Relaxed structures from a DFT study of Hf on Ga's site near the interface of amorphous HfO2 on amorphous InGaZnO4

They can include metastable forms and reference structures, such as a clean host or a free molecule. Learned potentials proposed many of the starting structures, and made any amorphous part.

A periodic cell (Ga19Hf41In20O160Zn20, net moment 1 μB), relaxed in r2SCAN:
260
Lattice="11 0 0 0 11 0 0 0 26.3517" pbc="T T T"
O 7.883 1.056 0.046
O 6.059 8.408 0.099
In 1.724 9.322 0.236
O 4.382 5.718 0.426
O 5.175 0.104 0.458
Ga 0.873 4.35 0.711
O 3.443 8.278 0.662
In 9.544 2.175 0.892
O 10.375 5.607 0.879
Zn 5.232 2.044 0.993
O 0.214 7.973 1.118
O 7.634 9.797 1.523
Zn 6.984 7.526 1.603
O 7.187 5.453 1.69
In 4.84 9.587 1.817
O 0.746 10.309 1.849
In 1.885 1.061 1.902
In 9.699 9.573 1.87
O 0.742 2.853 1.971
O 1.845 5.379 1.98
Zn 7.273 0.622 2.051
O 3.657 2.18 2.188
Ga 9.001 5.54 2.24
In 3.649 6.611 2.201
O 6.625 2.449 2.342
O 8.794 7.486 2.308
Ga 0.665 6.788 2.477
O 9.262 0.876 2.641
O 9.229 3.687 2.641
O 5.361 7.774 2.786
O 3.203 10.472 2.833
Zn 2.958 3.795 2.913
Zn 6.201 4.236 2.912
O 2.002 7.846 3.126
O 5.853 10.885 3.379
O 4.512 4.918 3.456
O 10.466 5.963 3.644
Ga 1.62 9.635 3.574
Zn 4.243 0.967 3.706
Zn 8.144 2.481 3.834
In 0.106 3.868 3.784
O 10.343 9.32 3.945
O 1.219 0.656 4.086
O 7.675 6.028 4.532
In 9.131 7.63 4.537
In 10.196 0.415 4.598
O 1.992 4.032 4.594
In 5.79 7.218 4.758
Ga 6.854 10.421 4.822
O 6.788 3.323 5.016
O 3.67 6.833 4.983
O 7.3 8.693 4.993
O 8.18 0.731 5.215
O 10.218 2.697 5.229
O 3.741 1.786 5.373
O 2.053 9.459 5.435
In 3.67 4.808 5.561
Ga 7.29 4.853 5.898
Zn 5.427 2.24 6.049
In 2.01 0.711 6.069
Ga 3.001 8.045 6.136
O 5.978 0.153 6.293
O 5.654 5.63 6.33
O 9.915 7.577 6.516
O 10.979 10.78 6.522
O 4.765 8.512 6.712
Zn 0.397 8.844 6.71
Ga 10.636 3.179 6.964
Ga 7.727 1.046 7.064
O 8.34 4.963 7.423
Ga 4.871 10.208 7.409
O 1.828 7.535 7.456
O 0.997 2.01 7.611
O 3.27 4.524 7.6
O 0.046 4.872 7.577
O 6.453 2.305 7.697
Ga 9.72 6.211 7.691
Zn 5.576 7 7.715
O 3.139 10.792 7.663
O 9.186 2.252 7.755
Zn 1.768 5.686 8.095
O 8.438 10.67 8.073
In 10.382 0.516 8.407
O 7.231 7.303 8.68
In 7.795 3.509 8.928
O 0.616 9.653 8.971
O 5.69 10.468 9.017
Zn 2.067 2.321 9.149
In 7.444 9.259 9.206
Ga 2.457 10.065 9.219
Ga 4.213 4.551 9.259
O 4.544 6.467 9.26
Zn 5.518 1.421 9.438
O 10.18 6.865 9.473
O 3.961 2.694 9.584
O 6.095 4.483 10.035
O 3.66 8.918 9.976
O 2.455 5.393 10.134
O 2.246 0.501 10.298
O 7.204 1.959 10.264
O 10.119 0.961 10.404
Hf 10.878 8.603 10.435
In 6.346 6.589 10.537
O 9.002 3.993 10.63
Ga 3.228 7.14 10.558
O 9.015 9.317 10.692
Ga 9.623 5.702 10.836
O 1.337 2.76 10.934
O 6.41 8.748 11.098
Ga 4.878 9.852 11.134
O 1.564 7.857 11.2
In 8.31 0.578 11.31
O 5.125 0.664 11.361
Zn 0.71 0.74 11.516
In 3.451 1.84 11.596
Ga 1.707 4.406 11.626
Zn 6.784 3.295 11.708
O 8.166 6.468 11.653
O 0.032 5.237 11.906
O 4.571 6.713 11.92
O 3.45 3.886 12.227
O 0.22 9.811 12.283
In 9.864 3.176 12.447
In 8.37 8.444 12.606
O 4.131 9.378 12.771
O 7.943 2.112 12.879
Ga 4.477 5.18 12.907
Ga 1.121 8.29 13.062
O 8.085 10.501 13.06
O 10.786 1.472 13.166
O 6.186 4.466 13.157
O 2.609 0.967 13.291
O 10.38 7.491 13.259
O 2.005 6.624 13.527
Zn 5.372 8.132 13.451
O 1.088 3.849 13.593
Zn 7.736 5.742 13.717
Zn 10.213 10.676 13.819
O 7.085 7.547 13.896
O 9.367 4.572 13.961
Hf 0.208 5.674 14.12
Zn 3.305 10.314 14.182
Hf 1.427 2.065 14.478
Hf 7.409 0.947 14.622
O 4.274 5.493 14.74
O 1.828 8.836 14.742
O 5.638 2.226 15.068
Hf 2.977 7.064 15.32
O 4.646 8.21 15.316
Hf 5.676 4.199 15.413
O 8.965 10.855 15.367
O 0.636 0.258 15.456
O 8.413 2.337 15.714
O 7.345 5.171 15.678
O 6.068 10.799 15.711
O 2.872 2.594 15.829
O 0.079 2.753 15.925
O 1.638 5.567 15.869
O 10.187 5.995 15.884
O 3.316 10.727 16.061
Hf 9.181 4.237 16.196
Hf 4.518 1.24 16.531
Hf 9.987 1.122 16.551
Hf 1.274 9.722 16.724
Hf 5.821 9.007 16.756
O 7.496 8.016 16.925
O 2.356 7.829 17.141
O 10.772 8.235 17.118
O 5.376 4.256 17.34
Hf 1.761 3.356 17.465
Hf 0.57 6.388 17.452
O 10.865 4.32 17.641
O 10.499 10.591 17.803
O 5.061 7.374 17.886
O 5.852 1.452 18.03
O 8.299 4.594 17.957
Hf 6.737 6.087 18.145
Hf 9.021 8.729 18.139
O 3.466 2.267 18.247
O 9.328 1.955 18.286
O 2.238 10.252 18.345
O 5.098 9.9 18.498
O 7.958 10.39 18.536
O 2.097 5.132 18.56
O 1.025 1.99 18.657
Hf 3.532 8.486 19.013
Hf 5.21 3.196 19.157
O 8.107 7.165 19.2
Hf 9.822 3.748 19.302
O 10.577 6.122 19.312
Hf 9.671 0.397 19.634
Hf 6.308 0.234 19.738
Hf 2.55 0.836 19.676
O 5.835 5.277 19.695
O 1.655 7.764 19.69
O 9.973 8.952 19.957
O 6.839 2.487 20.159
O 4.553 1.262 20.358
Hf 1.376 5.758 20.38
O 8.63 4.754 20.533
O 0.519 0.16 20.598
O 4.261 7.582 20.645
O 3 9.916 20.603
O 0.41 4.027 20.721
O 9.692 2.178 20.755
O 4.155 3.819 20.785
O 8.104 0.154 20.904
Hf 9.251 6.663 20.918
Hf 0.785 9.117 21.039
O 2.266 1.989 21.374
O 5.981 9.911 21.429
Hf 4.669 5.71 21.588
Hf 7.522 3.529 21.736
O 0.153 7.016 21.746
O 7.908 7.82 21.849
Hf 0.377 2.228 21.87
O 2.544 5.926 21.985
Hf 4.18 9.22 22.25
Hf 4.117 2.325 22.319
O 6.511 5.198 22.276
Hf 7.901 9.771 22.386
O 2.078 8.682 22.594
O 10.075 9.549 22.556
O 4.029 0.218 22.83
O 6.149 2.412 22.868
O 8.955 5.637 22.853
O 5.087 7.379 23.079
O 4.148 4.284 23.206
O 8.699 2.895 23.257
O 0.609 0.808 23.442
O 0.398 3.392 23.51
Hf 1.528 6.96 23.455
Hf 7.247 6.721 23.555
O 8.513 0.108 23.999
O 7.25 8.758 24.104
O 3.254 2.111 24.285
Hf 9.685 4.419 24.346
Hf 10.395 10.415 24.368
O 3.961 9.262 24.498
O 6.118 0.304 24.559
Hf 7.296 1.998 24.583
O 0.091 6.018 24.597
O 2.953 6.34 24.695
Hf 4.119 0.237 24.865
O 5.893 5.836 24.878
O 0.612 8.624 24.878
Hf 1.197 2.062 24.996
Hf 4.002 4.352 25.175
O 8.485 6.349 25.252
Hf 4.584 7.42 25.315
O 8.233 3.611 25.612
O 5.568 3.063 25.712
Hf 7.274 10.024 25.78
O 10.787 0.808 25.906
O 10.743 3.349 25.914
Hf 10.152 7.274 25.867
O 9.299 9.249 25.894
O 2.258 3.692 25.998
O 2.374 0.386 26.104
Zn 6.859 4.846 26.247

A periodic cell (Ga19Hf41In20O160Zn20, net moment 1 μB), relaxed in r2SCAN:
260
Lattice="11 0 0 0 11 0 0 0 26.3517" pbc="T T T"
O 7.815 1.069 0.049
O 6.007 8.422 0.124
In 1.679 9.341 0.238
O 4.318 5.75 0.448
O 5.126 0.109 0.458
Ga 0.821 4.367 0.725
O 3.395 8.302 0.687
In 9.474 2.208 0.896
O 10.326 5.632 0.922
Zn 5.189 2.047 1.008
O 0.189 7.989 1.119
O 7.594 9.809 1.538
O 7.154 5.506 1.743
Zn 6.968 7.601 1.657
In 4.79 9.607 1.833
In 1.843 1.077 1.915
In 9.664 9.601 1.9
O 0.707 10.325 1.857
O 0.694 2.865 1.975
O 1.805 5.387 1.991
Zn 7.237 0.634 2.064
O 3.619 2.188 2.2
In 3.613 6.629 2.246
O 6.603 2.468 2.322
Ga 8.96 5.58 2.319
O 8.784 7.531 2.344
Ga 0.627 6.8 2.479
O 9.233 0.89 2.642
O 9.196 3.715 2.674
O 5.327 7.804 2.816
Zn 2.92 3.81 2.912
Zn 6.172 4.242 2.919
O 3.165 10.487 2.852
O 1.962 7.854 3.143
O 5.824 10.908 3.39
O 4.48 4.916 3.45
Ga 1.578 9.642 3.591
Zn 4.205 0.983 3.728
O 10.448 5.988 3.68
Zn 8.117 2.485 3.827
In 0.083 3.884 3.8
O 10.344 9.345 3.972
O 1.207 0.667 4.1
O 7.698 6.058 4.543
In 10.197 0.44 4.632
O 1.972 4.035 4.604
In 9.149 7.659 4.609
In 5.788 7.238 4.776
Ga 6.839 10.445 4.827
O 6.775 3.349 4.999
O 3.649 6.814 4.987
O 7.304 8.721 5.011
O 8.177 0.759 5.205
O 10.241 2.698 5.259
O 3.739 1.805 5.403
O 2.038 9.461 5.446
In 3.672 4.782 5.562
Ga 7.31 4.864 5.896
In 2.013 0.69 6.082
Zn 5.444 2.239 6.072
Ga 2.981 8.038 6.127
O 5.972 0.179 6.29
O 5.662 5.629 6.307
O 9.919 7.596 6.605
O 10.978 10.796 6.566
O 4.766 8.506 6.673
Zn 0.396 8.87 6.809
Ga 10.704 3.19 6.981
Ga 7.812 1.097 7.051
O 8.388 4.957 7.399
Ga 4.871 10.202 7.383
O 1.863 7.559 7.509
O 1.04 1.992 7.627
O 3.301 4.482 7.604
O 0.091 4.888 7.581
O 6.549 2.338 7.674
Zn 5.544 6.991 7.692
O 3.141 10.763 7.676
O 9.269 2.267 7.795
Ga 9.747 6.204 7.774
Zn 1.815 5.677 8.108
O 8.491 10.728 8.075
In 10.43 0.537 8.502
O 7.252 7.271 8.597
In 7.9 3.551 8.942
O 0.62 9.684 9.047
O 5.754 10.421 8.96
Zn 2.226 2.211 9.074
In 7.502 9.224 9.072
O 4.574 6.386 9.24
Ga 2.477 9.957 9.215
Ga 4.287 4.45 9.254
Zn 5.672 1.369 9.367
O 4.09 2.558 9.45
O 10.187 6.817 9.571
O 3.757 8.841 9.9
O 6.16 4.435 9.973
O 2.447 5.381 10.091
O 7.299 1.986 10.262
O 2.412 0.365 10.361
In 6.383 6.524 10.445
O 10.136 1.117 10.541
Ga 3.273 7.096 10.528
Hf 10.855 8.532 10.532
O 9.076 4.101 10.644
O 9.026 9.455 10.579
O 1.506 2.636 10.859
O 6.49 8.687 11.02
Ga 4.938 9.77 11.095
Ga 9.767 5.795 11.153
O 1.668 7.85 11.213
In 8.259 0.492 11.283
O 5.342 0.552 11.325
Zn 0.835 0.672 11.465
In 3.646 1.722 11.536
Ga 1.896 4.268 11.537
Zn 6.914 3.295 11.71
O 8.066 6.363 11.667
O 3.785 3.842 11.79
O 4.605 6.658 11.897
O 0.183 4.913 12.05
In 9.977 2.971 12.191
O 0.333 9.828 12.323
O 10.272 7.51 12.354
In 8.234 8.447 12.447
O 4.213 9.263 12.721
Ga 4.575 5.079 12.812
O 8.104 2.054 12.868
Ga 1.067 8.168 13.031
O 8.246 10.466 13.105
O 0.102 1.494 13.177
O 6.265 4.406 13.156
O 3.028 0.898 13.361
Zn 5.392 7.969 13.431
O 1.827 3.685 13.498
Zn 7.815 5.708 13.631
O 1.718 6.527 13.71
Zn 10.308 10.727 13.715
O 9.485 4.464 13.918
O 7.148 7.536 13.906
Zn 3.369 10.112 14.184
Hf 0.491 4.982 14.28
Hf 1.753 1.915 14.477
O 4.204 5.394 14.612
Hf 7.712 0.977 14.669
O 1.784 8.812 14.717
O 5.931 2.256 15.036
O 4.602 8.02 15.255
O 9.37 0.049 15.355
Hf 5.652 4.206 15.388
Hf 2.901 6.977 15.352
O 0.968 0.344 15.643
O 0.368 3.029 15.625
O 7.323 5.198 15.569
O 6.394 10.809 15.738
O 8.672 2.409 15.8
O 10.368 5.941 15.796
O 3.172 2.497 15.91
O 1.823 5.306 16.046
O 3.841 10.449 16.047
Hf 9.1 4.364 16.154
Hf 4.788 1.155 16.346
Hf 10.342 1.359 16.676
Hf 5.608 9.058 16.704
Hf 1.069 9.63 16.779
O 7.312 8.057 16.98
O 2.175 7.761 17.105
O 10.598 8.17 17.173
O 5.387 4.358 17.329
Hf 1.864 3.477 17.389
Hf 0.499 6.343 17.492
O 10.8 4.236 17.635
O 10.406 10.59 17.789
O 8.227 4.728 17.931
O 4.871 7.408 17.861
O 5.669 1.502 18.036
O 0.981 1.814 18.119
Hf 6.604 6.177 18.166
Hf 8.866 8.766 18.16
O 2.211 10.224 18.246
O 9.31 1.978 18.337
O 3.272 2.587 18.555
O 2.006 5.216 18.628
O 5.061 9.88 18.556
O 7.861 10.45 18.605
Hf 3.432 8.505 19.039
Hf 5.115 3.289 19.171
O 7.991 7.218 19.24
Hf 9.694 3.814 19.308
O 10.468 6.102 19.311
Hf 9.508 0.421 19.644
Hf 2.445 0.881 19.594
O 5.699 5.372 19.714
O 1.542 7.801 19.7
Hf 6.176 0.232 19.797
O 9.868 8.98 19.967
O 6.746 2.517 20.138
O 4.452 1.256 20.363
Hf 1.267 5.787 20.424
O 0.424 0.236 20.504
O 0.342 3.999 20.65
O 8.508 4.803 20.557
O 2.88 9.973 20.58
O 4.15 7.633 20.685
O 9.558 2.229 20.797
O 4.147 3.848 20.862
Hf 9.151 6.706 20.938
O 7.98 0.207 20.968
Hf 0.682 9.173 21.039
O 2.161 2.012 21.306
O 5.885 9.923 21.459
Hf 4.585 5.745 21.644
Hf 7.427 3.515 21.743
O 0.057 7.042 21.754
Hf 0.278 2.237 21.864
O 7.816 7.853 21.874
O 2.452 5.946 22.013
Hf 4.016 2.332 22.317
O 6.438 5.209 22.298
Hf 4.07 9.24 22.263
Hf 7.81 9.803 22.424
O 10.011 9.592 22.543
O 1.981 8.716 22.584
O 3.937 0.228 22.833
O 6.044 2.413 22.862
O 8.889 5.685 22.879
O 5.013 7.401 23.104
O 4.058 4.312 23.249
O 8.574 2.932 23.305
O 0.534 0.827 23.428
O 0.296 3.412 23.496
Hf 1.444 7 23.487
Hf 7.171 6.737 23.569
O 8.448 0.1 24.025
O 7.18 8.762 24.133
O 3.146 2.107 24.262
Hf 9.6 4.438 24.367
Hf 10.328 10.432 24.38
O 6.052 0.304 24.549
O 3.872 9.284 24.514
Hf 7.169 2.042 24.626
O 0.012 6.039 24.615
O 2.875 6.392 24.719
Hf 4.05 0.261 24.87
O 5.822 5.846 24.901
O 0.546 8.638 24.884
Hf 1.125 2.087 24.988
Hf 3.958 4.378 25.21
O 8.41 6.345 25.292
Hf 4.517 7.448 25.348
O 5.473 3.014 25.683
O 8.16 3.63 25.67
Hf 7.214 10.043 25.794
O 10.72 0.832 25.897
O 10.681 3.381 25.918
Hf 10.089 7.291 25.902
O 9.242 9.256 25.907
O 2.198 3.709 25.997
O 2.312 0.41 26.113
Zn 6.905 4.997 26.269

A periodic cell (Ga19Hf41In20O160Zn20, charge +1), relaxed in r2SCAN:
260
Lattice="11 0 0 0 11 0 0 0 26.3517" pbc="T T T"
O 7.825 1.055 0.073
O 6 8.411 0.118
In 1.676 9.326 0.233
O 4.336 5.721 0.434
O 5.137 0.097 0.463
Ga 0.821 4.348 0.715
O 3.39 8.281 0.669
In 9.492 2.169 0.897
O 10.327 5.605 0.899
Zn 5.182 2.03 0.997
O 0.173 7.967 1.126
O 7.593 9.778 1.541
Zn 6.957 7.552 1.614
O 7.148 5.465 1.702
In 4.788 9.581 1.819
In 1.837 1.052 1.899
In 9.655 9.553 1.885
O 0.696 10.302 1.858
O 0.697 2.849 1.981
O 1.805 5.374 1.978
Zn 7.225 0.602 2.066
O 3.609 2.164 2.195
In 3.6 6.614 2.199
Ga 8.957 5.536 2.272
O 8.756 7.476 2.349
O 6.561 2.426 2.371
Ga 0.618 6.774 2.48
O 9.211 0.877 2.663
O 9.178 3.68 2.668
O 5.318 7.763 2.788
O 3.155 10.466 2.839
Zn 2.893 3.793 2.867
Zn 6.151 4.226 2.857
O 1.954 7.831 3.137
O 4.475 4.881 3.441
O 5.809 10.863 3.397
Ga 1.571 9.621 3.575
Zn 4.202 0.96 3.711
O 10.438 5.944 3.665
Zn 8.083 2.456 3.831
In 0.056 3.842 3.802
O 10.301 9.3 3.957
O 1.171 0.637 4.098
In 10.155 0.385 4.62
O 1.955 4.006 4.573
O 7.672 5.99 4.555
In 9.118 7.604 4.585
In 5.775 7.171 4.729
Ga 6.8 10.383 4.843
O 3.644 6.793 4.955
O 7.265 8.657 5.011
O 6.773 3.272 5.071
O 8.138 0.691 5.221
O 10.207 2.653 5.257
O 3.714 1.758 5.396
O 2.015 9.44 5.43
In 3.653 4.761 5.506
Ga 7.276 4.816 5.921
In 1.971 0.651 6.064
Zn 5.408 2.181 6.082
Ga 2.946 8.008 6.086
O 5.927 0.12 6.309
O 5.625 5.595 6.293
O 10.932 10.723 6.546
O 9.884 7.513 6.574
O 4.705 8.501 6.664
Zn 0.341 8.796 6.84
Ga 10.644 3.108 6.991
Ga 7.736 1.038 7.055
O 1.827 7.472 7.448
Ga 4.792 10.178 7.403
O 3.268 4.393 7.518
O 8.31 4.927 7.457
O 0.989 1.925 7.621
O 0.026 4.813 7.567
Zn 5.507 6.997 7.635
O 6.476 2.268 7.714
O 3.059 10.743 7.68
O 9.2 2.201 7.796
Ga 9.704 6.154 7.775
Zn 1.766 5.583 8.013
O 8.402 10.652 8.057
In 10.355 0.411 8.467
O 7.14 7.307 8.626
In 7.838 3.468 8.966
O 0.501 9.56 9.035
O 5.641 10.408 9.003
Zn 2.148 2.096 9.097
O 4.498 6.336 9.138
Ga 4.229 4.391 9.161
In 7.401 9.238 9.157
Ga 2.33 9.894 9.179
Zn 5.585 1.342 9.432
O 4.001 2.529 9.495
O 10.073 6.781 9.544
O 3.661 8.789 9.802
O 6.064 4.387 9.915
O 2.422 5.265 9.993
O 7.217 1.912 10.309
O 2.338 0.294 10.351
In 6.249 6.487 10.405
Ga 3.192 7.008 10.375
O 10.133 1.023 10.454
O 8.929 9.44 10.624
O 8.923 4.031 10.748
Hf 10.774 8.434 10.678
O 1.466 2.58 10.896
Ga 4.735 9.755 11.024
Ga 9.582 5.792 11.116
O 1.645 7.785 11.104
O 6.288 8.686 11.105
In 8.321 0.519 11.336
O 5.173 0.483 11.4
Zn 0.759 0.661 11.464
Ga 1.789 4.261 11.489
In 3.538 1.723 11.574
O 7.864 6.315 11.644
Zn 6.934 3.314 11.718
O 4.486 6.634 11.825
O 0.124 5.017 11.908
O 3.595 3.823 11.964
O 10.049 7.403 12.283
In 9.938 3.077 12.393
O 0.432 9.751 12.363
In 8.106 8.44 12.453
O 3.719 9.199 12.66
Ga 4.488 5.096 12.831
O 8.074 2.066 12.896
Ga 1.865 8.567 12.881
O 6.173 4.388 13.132
O 8.275 10.456 13.13
O 0.014 1.458 13.173
Zn 5.203 7.964 13.315
O 2.931 0.921 13.402
O 1.48 3.816 13.547
Zn 7.694 5.746 13.621
O 1.899 6.788 13.613
Zn 10.333 10.63 13.762
O 9.474 4.572 13.882
O 6.959 7.556 13.866
Hf 0.446 5.437 14.095
Zn 3.486 10.287 14.358
Hf 1.644 2.007 14.472
O 4.253 5.531 14.631
Hf 7.69 0.97 14.712
O 1.926 8.947 14.834
O 5.88 2.269 15.123
O 4.606 8.266 15.186
O 9.364 0.02 15.38
Hf 5.657 4.236 15.372
Hf 2.976 7.093 15.403
O 7.344 5.197 15.534
O 0.975 0.371 15.665
O 10.323 6.033 15.736
O 6.456 10.796 15.749
O 8.673 2.414 15.78
O 3.103 2.67 15.795
O 0.335 2.905 15.8
O 1.746 5.446 15.913
Hf 9.156 4.37 16.117
O 3.91 10.65 16.18
Hf 4.681 1.393 16.565
Hf 10.305 1.32 16.682
Hf 5.683 9.16 16.707
Hf 1.101 9.656 16.793
O 7.347 8.082 16.987
O 2.205 7.79 17.157
O 10.625 8.2 17.152
O 5.405 4.305 17.313
Hf 1.839 3.455 17.355
Hf 0.511 6.369 17.438
O 10.806 4.319 17.595
O 4.871 7.41 17.764
O 8.257 4.76 17.876
O 10.451 10.597 17.852
O 5.894 1.507 18.102
Hf 6.637 6.196 18.132
Hf 8.906 8.773 18.174
O 1.025 1.896 18.299
O 9.323 2.004 18.338
O 3.476 2.366 18.262
O 2.25 10.236 18.261
O 2.041 5.179 18.563
O 5.119 9.875 18.599
O 7.917 10.45 18.632
Hf 3.475 8.508 19.016
Hf 5.202 3.28 19.192
O 7.999 7.224 19.232
Hf 9.739 3.841 19.286
O 10.514 6.122 19.291
Hf 2.506 0.861 19.608
Hf 9.554 0.46 19.662
O 5.719 5.381 19.674
O 1.592 7.805 19.714
Hf 6.242 0.234 19.806
O 9.898 8.89 19.995
O 6.804 2.589 20.211
O 4.507 1.291 20.358
Hf 1.313 5.79 20.38
O 0.443 0.212 20.539
O 8.532 4.83 20.495
O 0.375 4.021 20.646
O 2.924 9.979 20.585
O 4.2 7.636 20.658
O 9.606 2.259 20.794
O 4.111 3.855 20.796
Hf 9.19 6.724 20.903
O 8.031 0.21 20.988
Hf 0.707 9.16 21.046
O 2.206 2.013 21.299
O 5.928 9.92 21.483
Hf 4.605 5.748 21.596
Hf 7.528 3.581 21.788
O 0.088 7.01 21.756
Hf 0.325 2.254 21.861
O 7.866 7.836 21.895
O 2.485 5.948 21.983
Hf 4.068 2.348 22.307
O 6.441 5.226 22.271
Hf 4.103 9.243 22.253
Hf 7.837 9.791 22.433
O 2.009 8.704 22.586
O 10.034 9.576 22.558
O 3.966 0.241 22.829
O 8.87 5.573 22.845
O 6.1 2.454 22.885
O 5.021 7.398 23.091
O 4.081 4.303 23.211
O 8.655 2.875 23.325
O 0.556 0.824 23.431
O 0.354 3.413 23.502
Hf 1.468 6.976 23.457
Hf 7.188 6.718 23.56
O 8.462 0.089 24.044
O 7.187 8.751 24.137
O 3.194 2.126 24.275
Hf 9.627 4.422 24.375
Hf 10.353 10.424 24.38
O 3.895 9.28 24.502
O 6.068 0.306 24.559
Hf 7.222 2.017 24.611
O 0.033 6.027 24.597
O 2.893 6.357 24.705
Hf 4.069 0.254 24.861
O 5.832 5.839 24.881
O 0.561 8.629 24.884
Hf 1.149 2.075 24.985
Hf 3.95 4.36 25.177
O 8.44 6.339 25.252
Hf 4.528 7.434 25.313
O 5.506 3.054 25.719
O 8.178 3.616 25.663
Hf 7.224 10.027 25.793
O 10.747 0.812 25.912
O 10.695 3.346 25.92
Hf 10.104 7.277 25.877
O 9.254 9.244 25.913
O 2.208 3.695 26.006
O 2.33 0.393 26.111
Zn 6.824 4.887 26.249
